Computed values

According to DFT-r2SCAN, hexagonal Sn$_{3}$PdIr$_{2}$Y$_{3}$ (P$\bar{6}$2m) has an EFG tensor eigenvalue V$_{zz}$ for Ir of 43.0 ×10²¹ V/m², an Ir-site field-gradient asymmetry parameter of 0.00, a magnitude of C$_{Q}$(Ir) of 848 MHz and a highest nuclear quadrupole resonance frequency of iridium of 424 MHz.
At the DFT-r2SCAN level, hexagonal AuLaGe (P6$_{3}$mc) shows a magnitude of C$_{Q}$(Au) of 569 MHz and a highest nuclear quadrupole resonance frequency of gold of 284 MHz.
At the r²SCAN+rVV10 level, cubic BiSnIn (F$\bar{4}$3m) shows a total DOS at the Fermi energy calculated with SOC of 0.37 per eV per atom.
According to r²SCAN+rVV10, monoclinic Ag$_{2}$BaGeSe$_{2}$S$_{2}$ (C2) has a one-dimensional rms displacement of Ag atoms at 298 K of 0.170 Å, a one-dimensional rms displacement of Ba atoms at 298 K of 0.116 Å, a one-dimensional rms displacement of Ge atoms at 298 K of 0.101 Å, a one-dimensional rms displacement of Se atoms at 298 K of 0.114 Å and a one-dimensional rms displacement of S atoms at 298 K of 0.116 Å.